Computed values

With r2SCAN+rVV10, we obtain for BaCd₂SbP (space group P3m1, trigonal) a CIE 1976 lightness of 71, an a* value of 2, a CIELAB b* of 1 and a CIELAB chroma C* of 2.